Cu2TiZr (space group No. 38), +1.6% equibiaxial strain in (100) by GGA-PBEsol → DOS near E_F (about ±0.2 eV) 1.157 states/eV per atom, mean magnitude of the group velocity on the Fermi surface 2.004 10⁵ m/s, energy relative to the unstrained structure 3.521 meV per atom, mean in-plane stress (negative in compression) 2.553 GPa
Li8OS3 (space group No. 221) by revPBE → CBM effective mass 0.47 m0
γ-titanium monohydride (space group No. 131), -1.5% equibiaxial strain in (001) by GGA-PBE → lattice parameter a 2.904 angstrom, c 4.656 angstrom, crystallographic density D_x 4.133 g/cc, mean distance to the closest neighbouring atom 1.861 angstrom, minimum first-shell distance around Ti 1.861 angstrom, distance from Ti to its farthest first-shell neighbor 1.861 angstrom
CdO2Sn (space group No. 99) by HSE06@PBE → calculated min. direct gap 1.449 eV
AlFeO3 (space group No. 155), pressurized to 4 GPa by HSE06 hybrid DFT → calculated electronic band gap 3.9 eV
Cu2Na (space group No. 191) by PBE+D3(BJ) → DOS near E_F (about ±0.2 eV) 0.281 states/eV per atom
Ga5PSb4 (space group I-4) by r2SCAN+D3(BJ) (remark: doubtful: it includes the strain energy of another functional's geometry) → formation energy per atom -0.3 eV/atom
Pb2BiNbO6 (space group P4/mmm) by GGA-PBEsol (remark: doubtful: it includes the strain energy of another functional's geometry) → formation energy per atom -1.5 eV/atom